Q: What does PBEsol give for AgCuIn4Ni6 (#139) (with the lattice vectors of Ni6CuAgAl4)?
A: The electronic density of states near the Fermi level (within about 0.4 eV) is 0.445 states/eV per atom, the polycrystalline shear modulus in the Voigt-Reuss-Hill approximation is 75.22 GPa, the E_Hill is 209.0 GPa, the elastic constant C11 is 478.7 GPa, the elastic constant C12 is 169.1 GPa and the elastic constant C13 is 300.8 GPa.

Task: estimate the LDA (VWN) result for W2FePt9 (P4/mmm).
Answer: electronic density of states near the Fermi level (within about 0.4 eV) 1.121 states/eV per atom, DOS spin polarization near E_F -32.25 % and max. atomic spin moment m_s 3.152 Bohr magnetons

Q: What does r2SCAN give for AsBi6PSc8 (#71) ((100) plane strained biaxially by -1%)?
A: The electronic density of states near the Fermi level (within about 0.4 eV) is 0.209 states/eV per atom, the strain energy is 2.270 meV atom⁻¹ and the mean in-plane stress σ_∥ (positive = tensile) is -1.374 GPa.

Q: What does PBEsol give for cupric oxide (CuO) (#64)?
A: The electronic density of states near the Fermi level (within about 0.4 eV) is 0.738 states/eV per atom.

Task: estimate the PBEsol result for AcMnTeO6 (P-31c) (remark: doubtful: the average over energy may be far from the value at the Fermi level itself, and can even change the other way).
Answer: electronic density of states near the Fermi level (within about 0.4 eV) 0.334 states/eV per atom

Task: estimate the optPBE-vdW result for Co2Cu2Ni (#2) (P-1 chemical order, 50% hetero-pairs).
Answer: electronic density of states near the Fermi level (within about 0.4 eV) 1.096 states/eV per atom, DOS spin polarization near E_F -60.87 % and max. atomic spin moment m_s 1.526 Bohr magnetons

Q: What does r2SCAN give for Au7Ga2In2 (#12) ((001) plane strained biaxially by -0.5%)?
A: The electronic density of states near the Fermi level (within about 0.4 eV) is 0.272 states/eV per atom.

Q: What does r2SCAN+SOC give for GeIrTa (#215)?
A: The electronic density of states near the Fermi level (within about 0.4 eV) is 0.358 states/eV per atom and the E − E(F-43m ordering) is 307.7 meV atom⁻¹.